DFT results

compound & functional & remark & ΔE for moving the solute from its most stable bulk Cu site to the segregation site (negative = downhill) [eV] \\
\hline
P diffusion along the Σ11 (113)[1-10] symmetric tilt grain boundary in fcc Cu & DFT-PBEsol & the same calculation in r2SCAN missed its lab check & -0.23 \\